## Al4As3Sb (I-42m)
LDA results
calculated largest eigenvalue gap in the neighborhood of the Fermi level: 1.021 eV
calculated energy gap between occupied and unoccupied states: 1.021 eV

## HgMoO4 (C2/c), neutral Hg vacancy, 24-atom cell
DD-RSH-CAM results
remark: doubtful: the moment doesn't fit the electron count, so bands are partly filled on this k-mesh
calculated largest eigenvalue gap in the neighborhood of the Fermi level: 2.965 eV
calculated energy gap between occupied and unoccupied states: 0.000 eV
net spin magnetization integrated over the cell: 1.25 Bohr magnetons
maximum spin magnetic moment on a single atom: 0.557 Bohr magnetons

## SnGe2Si7 (Imm2)
HSE06 results
calculated largest eigenvalue gap in the neighborhood of the Fermi level: 0.676 eV
calculated energy gap between occupied and unoccupied states: 0.676 eV

## rock-salt magnesium selenide, Si atom occupying a Mg lattice site, 1 in 27
mBJ results
calculated largest eigenvalue gap in the neighborhood of the Fermi level: 2.130 eV
calculated energy gap between occupied and unoccupied states: 2.130 eV
measured: undoped MgSe (zinc blende, F-43m): band gap 4.05 eV (300 K)

## tetragonal In6P2As3Sb (P-4m2), neutral Sb-on-As antisite (site 2 of 2), 24-atom cell
TPSSh results
calculated largest eigenvalue gap in the neighborhood of the Fermi level: 0.361 eV
calculated energy gap between occupied and unoccupied states: 0.361 eV

## tetragonal TiPbO4 (I4_1md)
DD-RSH-CAM results
calculated largest eigenvalue gap in the neighborhood of the Fermi level: 3.136 eV
calculated energy gap between occupied and unoccupied states: 3.136 eV

## rhombohedral ordered Ga0.4Al0.6P0.2As0.8 (R3m), neutral As-on-P antisite, 70-atom cell
evGW0@PBEsol results
calculated largest eigenvalue gap in the neighborhood of the Fermi level: 2.017 eV
calculated energy gap between occupied and unoccupied states: 2.017 eV

## orthorhombic Ba2CuF6 (Cmce), neutral F vacancy (12-fold site), 36-atom cell
r2SCAN0 results
remark: doubtful
calculated largest eigenvalue gap in the neighborhood of the Fermi level: 3.009 eV